We ran HSE06-D3(BJ)//r2SCAN+rVV10 on the etch step *OH + *OH → *O + H2O(g) (H2O forming from OH and a neighbouring OH; once the site has reacted with 2 HCl) on clean wurtzite ZnO(10-10) surface (periodic surface cell, 1.34 nm² in area) (remark: not checked against measurements; the initial surface may have a lower form) and found that its net reaction energy after product desorption is 2.24 eV and its reaction energy excluding product desorption is 1.00 eV.
We ran r2SCAN+rVV10//rev-vdW-DF2 on the decomposition of surface-bound CH₃CHOH to surface-bound CH₃CHO and hydrogen adatom on Mo(110) (remark: not checked against measurements) and found that its energy change of the surface reaction, each species adsorbed on its own is -1.38 eV.
When the reaction of adsorbed NH₃ with adsorbed O to give adsorbed NH₂ and OH on the Si-terminated hexagonal MoSi₂(10-11) surface is calculated with RPBE//rev-vdW-DF2 (remark: not checked against measurements), the energy change of the surface reaction, each species adsorbed on its own is -0.22 eV.
When the surface reaction SiHN(C(CH₃)(NCH(CH₃)₂))(CH(CH₃)₂)(ads) → SiN(C(CH₃)(NCH(CH₃)₂))(CH(CH₃)₂)(ads) + H(ads) on δ-Ni₂Si(100) with Ni termination (lattice parameters b < a < c) is calculated with r2SCAN+rVV10//rev-vdW-DF2 (remark: not checked against measurements; the surface itself rearranges), the energy change of the surface reaction, each species adsorbed on its own is 0.17 eV.
When the reaction O-H* + MoO2Cl2 → O-MoO2Cl* + HCl (first ligand exchange) on amorphous HfO2 with 6.7 OH per nm² (1.19 nm² cell) is calculated with RPBE//r2SCAN+rVV10 (remark: not checked against measurements; one patch of a glass that a learned potential made; other bonds change too), the E_rxn (separated products vs. separated reactants) is -0.04 eV, the energy of reaction from isolated reactants to adsorbed products, before any product desorbs is -0.01 eV and the ΔE_des of the gaseous product is -0.03 eV.
When *CH₃CH₂CH₃ → *CH₃CH₂CH₂ + *H on the Al/Co-terminated CoAl(110) facet is calculated with rev-vdW-DF2 (remark: not checked against measurements), the energy change of the surface reaction, each species adsorbed on its own is -0.23 eV.
We ran RPBE//rev-vdW-DF2 on splitting of CH₃N(C)CH* into co-products CH₃NC* and CH* on the (110) face of tungsten (remark: not checked against measurements) and found that its energy change of the surface reaction, each species adsorbed on its own is -1.43 eV.
We ran r2SCAN+rVV10 on the reaction Ru(PhEt)(Et-chd·H)* + H2 → Ru(Et-chd·H)(H2)* + PhEt on a-SiO₂ surface terminated by OH (4.1 nm⁻²), with Ru(PhEt)(Et-chd) anchored through Ru to the O of a surface O-H group whose H has moved to the Et-chd ligand (1.45 nm² of surface per supercell) (remark: not checked against measurements; one patch of a glass that a learned potential made; the precursor's own reaction is doubtful; the slab has a lower form) and found that its reaction energy including product desorption, relative to the separated reactants is 1.36 eV.
We ran optB88-vdW//r2SCAN+rVV10 on the reaction [CHO2]* + Ru(EtCp)2 → EtCp* + [CHO2]Ru(EtCp) (Ru(EtCp)2 = bis(ethylcyclopentadienyl)ruthenium) at a full inhibitor layer of HCOOH (bound by HCOOH + NH2* → CHO2* + NH3; 4.3 per nm²), less one molecule per cell, on amorphous Si3N4 with 4.3 NH2 and 4.3 NH per nm² (1.16 nm² cell) (remark: not checked against measurements; its edge-sharing tetrahedra may be unusually reactive; one patch of a glass that a learned potential made; the slab has a lower form) and found that its reaction energy to the adsorbed products, relative to the separated reactants is 1.78 eV and its reaction energy including product desorption, relative to the separated reactants is 2.48 eV.
When the reaction [C4H9S]* + MoO2Cl2 → Cl* + [C4H9S]MoO2Cl at a full inhibitor layer of butanethiol (bound by BuSH + OH* → C4H9S* + H2O; 5.2 per nm²), less one molecule per cell, on amorphous InGaZnO4 with 6.9 OH per nm² (1.16 nm² cell) is calculated with rev-vdW-DF2//r2SCAN+rVV10 (remark: not checked against measurements; one patch of a glass that a learned potential made; the slab has a lower form), the reaction energy to the adsorbed products, relative to the separated reactants is -0.60 eV.
We ran r2SCAN+rVV10//rev-vdW-DF2 on splitting of CHC(C)C* into co-products CCC* and CH* on the (10-15) face of ruthenium (remark: not checked against measurements) and found that its energy change of the surface reaction, each species adsorbed on its own is -0.93 eV.
When the reaction HBpin → B(pin)* + H* (HBpin = pinacolborane) on OH-terminated amorphous Al₂O₃ (7.2 OH nm⁻²) (1.11 nm² of surface per supercell) is calculated with r2SCAN+rVV10 (remark: not checked against measurements; one patch of a glass that a learned potential made; the product is barely a minimum; the slab has a lower form), the reaction energy to the adsorbed products, relative to the separated reactants is -0.45 eV.
We ran RPBE//rev-vdW-DF2 on SiH₂CH₃* → SiHCH₃* + H* on Ru/Si-terminated RuSi(110) with the CsCl structure (remark: not checked against measurements) and found that its energy change of the surface reaction, each species adsorbed on its own is 0.30 eV.
When the dissociation of adsorbed Mo(NH)Br into adsorbed MoNBr and H on Mo/N-terminated β-Mo₂N(001) is calculated with optB88-vdW//rev-vdW-DF2 (remark: this method puts whole depositions too far uphill), the energy change of the surface reaction, each species adsorbed on its own is 0.03 eV.
We ran RPBE//rev-vdW-DF2 on the reaction Co(acac)* → Co* + acac* on Si-terminated CoSi2(111) (acac: acetylacetonate) (remark: this method puts whole depositions too far uphill) and found that its energy change of the surface reaction, each species adsorbed on its own is -0.18 eV.
We ran RPBE//rev-vdW-DF2 on the decomposition of surface-bound CH₃CHC(O)CCHCHC to surface-bound CH₃CC(O)CCHCHC and hydrogen adatom on Ir(111) (remark: not checked against measurements) and found that its energy change of the surface reaction, each species adsorbed on its own is -0.05 eV.
We ran r2SCAN+rVV10 on the etch step *AlF + *F → AlF2(g) (the Al is an adatom, and takes F from the terrace) on (111) surface of aluminum carrying 8.2 F per nm² on the terrace (periodic surface cell, 1.10 nm² in area) (remark: not checked against measurements; other bonds change too; the initial surface has a lower form) and found that its reaction energy excluding product desorption is -1.26 eV.
We ran RPBE//rev-vdW-DF2 on the bond scission of adsorbed Ta(CH₃O)₅ that gives Ta(CH₃O)₄* and CH₃O* on the Al-terminated (110) surface of Al₃Ta (remark: this method puts whole depositions too far uphill) and found that its energy change of the surface reaction, each species adsorbed on its own is -0.06 eV.
When the reaction BC* → B* + C* on Si-terminated IrSi(011) (axes b < a < c) is calculated with r2SCAN+rVV10//rev-vdW-DF2 (remark: not checked against measurements; the surface itself rearranges), the energy change of the surface reaction, each species adsorbed on its own is 0.83 eV.
We ran r2SCAN+rVV10//rev-vdW-DF2 on the reaction SiH3SiH2SiH2* → SiH3SiH2* + SiH2* on Co/Si-terminated CoSi(100) (remark: not checked against measurements; an adsorbate has partly split; the slab's lower magnetic state isn't used) and found that its energy change of the surface reaction, each species adsorbed on its own is -0.03 eV.
We ran r2SCAN+rVV10 on the reaction RuO4 → RuO3* + O* at a full inhibitor layer of ethanol (bound by EtOH → C2H5O* + ½ H2; 6.7 per nm²) on bare TiN(100) slab (1.78 nm² of surface per supercell) (remark: not checked against measurements; a surface atom is drawn up, over an unknown barrier) and found that its reaction energy to the adsorbed products, relative to the separated reactants is -3.78 eV.
When the decomposition of surface-bound CHCHCHCHCHO to surface-bound CCHCHCHCHO and hydrogen adatom on Ni(111) is calculated with rev-vdW-DF2 (remark: not checked against measurements), the energy change of the surface reaction, each species adsorbed on its own is -0.03 eV.
We ran r2SCAN+rVV10//rev-vdW-DF2 on the elementary step cyclo[C(CH₂CH₃)CH₂CH₂CH₂CH]* → cyclo[C(CH₂CH₃)CH₂CH₂CHCH]* + H* on the Co(0001) surface (remark: not checked against measurements) and found that its energy change of the surface reaction, each species adsorbed on its own is -0.10 eV.
We ran rev-vdW-DF2//r2SCAN+rVV10 on the reaction BCl3 → BCl2* + Cl* on clean silicon (100) surface with p(2×2) ordering of buckled dimers (1.18 nm² of surface per supercell) (remark: not checked against measurements) and found that its reaction energy to the adsorbed products, relative to the separated reactants is -2.16 eV.